First-principles data

Within r2SCAN-D4/SMD//B3LYP-D4 with no outer waters, the aqueous conversion of [Ni(C7H4O3)(H2O)4] (octahedral, triplet, ligand bound by 1 carboxyl O and 1 phenolic O) to [Ni(C7H5O3)(OH)(H2O)4] (octahedral, triplet, ligand bound by 1 carboxyl O, protonated at phenolic O) (balanced by liquid water; ligand, in any protonation state: salicylate) (remark: not checked against measurements) is found to have a standard Gibbs energy change at 25 °C of 24.5 kJ/mol. Within PBE0-D3(BJ)//ωB97X-D3(BJ), the gas-phase ion-pair formation e⁻ + CrO2HEt → Cr(O)HEt⁺ (rearranged) + O⁻ + e⁻ (remark: not checked against measurements; the double hybrid and the other functionals disagree) is found to have a thermochemical threshold energy at 0 K of 9.73 eV. gaseous Zn(SiMe3)2 (name: bis(trimethylsilyl)zinc) was studied in ωB97M-V//ωB97X-D3(BJ), where its Si 3p share of the orbital emptied by vertical ionization equals 59 %, its Si 3s share of the orbital emptied by vertical ionization equals 11 %, its H 1s share of the orbital emptied by vertical ionization equals 10 %, its C 2p share of the orbital emptied by vertical ionization equals 10 %, its share of the orbital emptied by vertical ionization that lies outside the free atoms' occupied shells equals 9 % and its root-mean-square radius of the orbital emptied by vertical ionization equals 2.6 Å. Within r2SCAN+rVV10 with PBEsol's Born charges and ε∞, perovskite SrHfO3 with 1 Ga for Hf and 1 Nb for Hf in 8 formula units (lowest arrangement found, stress-free, space group P-1, pseudocubic axes a ≤ b ≤ c, single domain at 0 K and fixed strain) (remark: not checked against measurements) is found to have a permittivity between fields of ±1 MV/cm (along c) of 34.4, a polarization induced by 1 MV/cm (along c) of 2.96 μC/cm² and an energy density stored at 1 MV/cm (along c) of 1.48 J/cm³. Within r2SCAN-D4//ωB97X-D3(BJ), gaseous SrO (name: strontium monoxide) (remark: not checked against measurements) is found to have a vertical ionization energy of 6.53 eV, an adiabatic ionization energy of 6.46 eV, a vertical electron affinity of 0.66 eV, an adiabatic electron affinity of 0.70 eV and an anion vertical detachment energy of 0.74 eV. Within PBEsol at r2SCAN's lattice, a substitutional Al impurity at the Si site (Al<sub>Si</sub>) in sinoite (Si<sub>2</sub>N<sub>2</sub>O) (charge -1, C1 symmetry) is found to have a bond length Al-O (at the defect) of 1.724 Å. SiI<sub>2</sub>OCH<sub>3</sub> on Si-terminated NbSi<sub>2</sub>(10-12) was studied in optB88-vdW//rev-vdW-DF2 (remark: the same calculation in rev-vdW-DF2 missed its lab check; some starts fell apart, so it may be short-lived), where its formation energy (against CH4(g), H2O(g), SiH4(g), HI(g) and H2(g)) equals -2.69 eV. Ni substituting for Al at the asymmetric 35.4° grain boundary (1 -4 1)/(-11 -4 5) (Σ27) in CsCl-type NiAl (lowest arrangement found, 3.83 antisite atoms per nm²) was studied in r2SCAN + Landauer transport (remark: this method missed its lab check on pure metals' clean boundaries), where its specific resistance equals 0.839 fΩ m², its mean electron reflection probability (incident from the (1 -4 1) grain) equals 45.4 %, its mean electron reflection probability (incident from the (-11 -4 5) grain) equals 46.7 % and its Landauer conductance per area equals 0.5484 ×10¹⁵ S/m². Within HSE06 ΔSCF on r2SCAN geometries, an O atom (neighbours Zn at 2.01 Å (which has 4 O), Zn at 2.04 Å (4 O), Zn at 2.06 Å (4 O), In at 2.08 Å (4 O); 2.42 Å from the defect) at an O vacancy holding one H (charge +1; as H on metal; the missing O was bonded to 2 In and 2 Zn; nearest metals Zn at 2.0 Å, In at 2.3 Å, Zn at 2.4 Å, In at 2.5 Å and Zn at 2.9 Å) in amorphous In-Ga-Zn oxide (In:Ga:Zn = 5:1:6) (remark: not checked against measurements; a learned potential made the glass; without the cell's charged background, about 0.2 eV higher per unit of positive charge) is found to have a core-level O 1s binding-energy shift (relative to its element's mean in the defect-free film) of 0.14 eV. the gas-phase dissociative ionization e⁻ + InMe2(NHMe) → InMe2⁺ + NHMe + 2 e⁻ was studied in CCSD(T)//ωB97X-D3(BJ) (remark: not checked against measurements), where its thermochemical threshold energy at 0 K equals 8.87 eV. Within r2SCAN ΔSCF on r2SCAN+rVV10 geometries, an O atom (in Cl2MoO; bonded to Mo) of the adsorbed product of the step O-H* + O-MoOCl3* → (O)2MoOCl2* + HCl (earlier: MoOCl4 binds at O-H and loses Cl as HCl) on OH-terminated amorphous SiO<sub>2</sub> (4.1 OH nm⁻²) (coverage 0.69 per nm²) (remark: its lab check passed, but had no case like this; one small patch, and a learned potential made the glass; the surface is metastable, as it has a lower form; the product may have lower forms) is found to have a core-level O 1s binding energy (from the vacuum level of the adsorbate-free surface, calibrated to one measured line) of 538.12 eV, a core-level O 1s binding-energy shift (relative to the substrate's own line) of -0.08 eV, an initial-state part of the O 1s shift (relative to the substrate's own line) of 1.53 eV and a final-state (screening) part of the O 1s shift (relative to the substrate's own line) of -1.61 eV. Within r2SCAN+rVV10, a defect-free freestanding 1H-WSe<sub>2</sub> monolayer with one He atom on it (remark: r2SCAN+rVV10 missed its lab check on the few such cases measured) is found to have an adsorption energy (in its physisorption well, negative if bound) of -0.011 eV and an energy relative to the free gas (in its well within the opening) of 4.73 eV. Within PBE0-D4//rev-vdW-DF2, W(C<sub>6</sub>H<sub>6</sub>)(CO)<sub>3</sub> in the solid state (molecular crystal, space group P21/m, 2 formula units per primitive cell) (remark: the same calculation in rev-vdW-DF2 missed its lab check on differences between like compounds; melting and decomposition are ignored; this method overstates metal-organics' vapor pressures, on average over tenfold; a very soft mode may overstate the entropy and pressure) is found to have a log10 of the vapor pressure in Pa (25 °C) of -2.8, a log10 of the vapor pressure in Pa (100 °C) of 0.8, a log10 of the vapor pressure in Pa (150 °C) of 2.5, a log10 of the vapor pressure in Pa (200 °C) of 3.8 and a sublimation temperature at a vapor pressure of 1 Torr of 411 K. Within harmonic transition-state theory on RPBE//rev-vdW-DF2, the elementary step Al(CH<sub>3</sub>)<sub>3</sub>F* + TaF<sub>4</sub>* → Al(CH<sub>3</sub>)<sub>2</sub>F* + Ta(CH<sub>3</sub>)F<sub>4</sub>* on Al-terminated Al<sub>3</sub>Ta(110) (remark: the saddle is only one stage's, and another may be higher; DFT didn't follow the whole path) is found to have a log10 of the forward rate constant in s⁻¹ (200 °C, per site at unit coverages) of 4.3, a log10 of the forward rate constant in s⁻¹ (300 °C, per site at unit coverages) of 5.6, a log10 of the forward rate constant in s⁻¹ (400 °C, per site at unit coverages) of 6.5 and a log10 of the backward rate constant in s⁻¹ (300 °C, per site at unit coverages) of 8.0. An In interstitial defect (In<sub>i</sub>) in monoclinic ordered Hf<sub>0.5</sub>Zr<sub>0.5</sub>O<sub>2</sub> (space group Pc) (an ordered alloy, in the lowest form on its migration path) was studied in r2SCAN (remark: depends on the cell's size; a rival form or path lies close; not checked against measurements), where its relaxation volume (charge +3, Fermi level at the valence band top) equals 26.2 Å³ and its relaxation volume (charge +3, Fermi level at the conduction band bottom) equals 32.5 Å³. the gas-phase dissociation Sn(tBu)(NMe2) → Sn(NMe2) + tBu was studied in r2SCAN-D4//ωB97X-D3(BJ) (remark: not checked against measurements), where its bond dissociation energy at 0 K equals 1.63 eV. Within rev-vdW-DF2, ligand loss from adsorbed Al(N(CH<sub>3</sub>)<sub>3</sub>) yielding one Al adatom and adsorbed N(CH<sub>3</sub>)<sub>3</sub> on Al-terminated Al<sub>3</sub>Ti(110) is found to have a Al-N distance in the transition state (breaking bond) of 3.14 Å, a magnitude of the transition state's imaginary frequency (rigid slab) of 38 cm-1, a net Bader charge on the adsorbate in the transition state of 0.07 e and a zero-point correction to the forward barrier of -0.06 eV. breakdown of CCCC already adsorbed on Si-terminated Mo<sub>3</sub>Si(110) into CCC* and adsorbed C was studied in rev-vdW-DF2 (remark: this method missed its lab check), where its activation barrier from the adsorbed reactant equals 1.94 eV. An O atom (bonded to 1 In and 3 Zn; to 2 In and 2 Zn without the defect; 2.93 Å from the defect) at interstitial H (charge -1; as H on metal; nearest metals Zn at 1.7 Å, Zn at 1.7 Å, In at 3.0 Å, In at 3.2 Å and Ga at 3.3 Å) in amorphous indium gallium zinc oxide with an atomic ratio of In:Ga:Zn = 3:1:2 was studied in HSE06 on r2SCAN geometries (remark: such values missed their lab check; a learned potential made the glass; the structure isn't a minimum in HSE06; usually not the lowest form at this charge; includes a lasting rearrangement of the glass), where its quadrupole coupling C_Q of ¹⁷O equals 3.23 MHz. The vacancy-Si pair (Vac<sub>O</sub>–Si<sub>Al</sub>) in alpha-Al<sub>2</sub>O<sub>3</sub> (space group R-3c) (charge -2, spin 1/2, about C1 symmetry, nucleus: Si with 1 O at 1.90 Å, part of the defect and with the most spin) was studied in r2SCAN on HSE06 geometries (remark: the isotropic part lacks core polarization), where its isotropic ²⁹Si hyperfine coupling a equals -821 MHz and its axial ²⁹Si hyperfine coupling b (A∥ = a + 2b) equals -74.0 MHz. the O-loss channel forming RuO<sub>2</sub>F<sub>2</sub>⁻ in DEA to gaseous RuO<sub>3</sub>F<sub>2</sub> was studied in r2SCAN-D4//ωB97X-D3(BJ) (remark: not checked against measurements), where its thermochemical threshold energy at 0 K equals -0.43 eV. A surface P atom (bonded to 3 In, and to F of the adsorbate; 0.4 Å below the adsorbate-free surface's top heavy atom) beside reacted F2 (split into F (on P) and F (on In)) on bare InP(110) (coverage 0.68 per nm²) was studied in HSE06 ΔSCF on r2SCAN+rVV10 geometries (remark: its lab check passed, but had no case like this; other products may be lower), where its core-level P 2p3/2 binding energy (from the vacuum level of the adsorbate-free surface, calibrated to one measured line) equals 135.35 eV and its core-level P 2p3/2 binding-energy shift (relative to the substrate's own line) equals 2.01 eV. Within PBEsol on HSE06 geometries, a substitutional As impurity at the N site (As<sub>N</sub>) in beta-Si<sub>3</sub>N<sub>4</sub> (space group P6<sub>3</sub>/m) (charge +1, spin 1/2, on the N site with 3 Si at a mean 1.73 Å, about C3h symmetry, nucleus: N with 3 Si at 1.71 to 1.74 Å, 3.01 Å from the atom with the most spin, mean of 6 alike) (remark: this charge is never the stable one) is found to have an isotropic ¹⁴N hyperfine coupling a of 2.07 MHz, an axial ¹⁴N hyperfine coupling b (A∥ = a + 2b) of 0.80 MHz, a quadrupole coupling eQVzz/h of ¹⁴N of -2.02 MHz and a net spin on the atom (in its Voronoi cell) of 0.015 electrons. Within r2SCAN+rVV10//rev-vdW-DF2, the elementary step AlF<sub>2</sub>I* → AlF<sub>2</sub>* + I* on the Al-terminated (110) surface of γ-TiAl (remark: this method puts whole depositions too far uphill; the slab's lower magnetic state isn't used) is found to have a reaction energy (each species adsorbed separately) of 0.34 eV. Within LDA, wurtzite GaN with B on 16.7% of the cation sites ((0001) film at -2% biaxial strain, one quasi-random Ga40B8N48 cell, uniform polarization reversal through the layered hexagonal structure) (remark: not checked against measurements) is found to have a switching barrier of 483.4 meV per formula unit and an energy of the reversed state relative to the start, with the dopants left in place of 4.1 meV per formula unit. Within PBE0-D3(BJ)//ωB97X-D3(BJ), gaseous In(MeCp) (name: (methylcyclopentadienyl)indium) (remark: not checked against measurements) is found to have a vertical ionization energy of 8.04 eV. Within rev-vdW-DF2, the reaction Si2H6* → 2 SiH3* on Si-terminated IrSi(011) (axes b < a < c) (remark: not checked against measurements) is found to have a reaction energy (each species adsorbed separately) of -2.52 eV. the reaction MoO2Cl2* → MoO2Cl* + Cl* on Mo(110) precovered with 10.7 H per nm² (1.12 nm² cell) was studied in harmonic transition-state theory on RPBE//rev-vdW-DF2 (remark: may be too fast, as any rise to the separated fragments isn't counted), where its log10 of the reaction probability per collision from the gas (300 °C, if the layer doesn't block it) equals 0.0. Within RPBE ΔSCF on r2SCAN+rVV10 geometries, a C atom (bonded to 2 H, C and Ga, and to Ti of the surface) of intact adsorbed GaEt3 on clean (001)-oriented C54 TiSi<sub>2</sub> surface (coverage 0.64 per nm²) (remark: not checked against measurements; the thin slab distorts; the surface is metastable, as it has a lower form; at best metastable, as a reacted form is lower) is found to have a core-level C 1s binding-energy shift (relative to C bonded to 2 H, C and Ga in gaseous GaEt3, after adding the adsorbate-free surface's work function) of -1.67 eV. Within HISS + one-dimensional multiphonon theory with HSE06 coupling, the vacancy-Mn pair (Vac<sub>Ga</sub>–Mn<sub>Ga</sub>) in hexagonal GaN (net spin 2 μB at charge -1 and 3 μB at charge -2) (remark: the spin is unsure; may be a broken-symmetry spin state; from an extrapolated curve; other routes probably dominate; such values missed their lab check badly, and real capture can be far faster) is found to have a direct multiphonon capture cross-section at 300 K (electron capture at charge -1) of 6.5e-23 cm². the gas-phase dissociation SH(NEtMe)⁻ (in loosely held pieces) → S(NEtMe)⁻ + H was studied in ωB97M-V//ωB97X-D3(BJ) (remark: not checked against measurements), where its dissociation energy at 0 K equals 1.87 eV. Within rev-vdW-DF2, the C<sub>2</sub>H<sub>2</sub> adsorbate on Rh(211) (remark: this method missed its lab check) is found to have an adsorption energy (negative if bound) of -3.15 eV and a formation energy (against CH4(g) and H2(g)) of 1.35 eV.